First-principles data

At the PBEsol level, SnGeSi6 (I-4, No. 82) ((100) plane strained biaxially by +1.2%) (remark: doubtful: the gap is so narrow that the bands may be inverted) shows a reciprocal of the direction-averaged inverse hole effective mass of 0.171 m0.